HfZr5S2Se10 [P1]; rev-vdW-DF2; enthalpy of mixing ΔH_mix from the P31m end members Zr3SSe5 and Hf3SSe5 0.237 meV atom⁻¹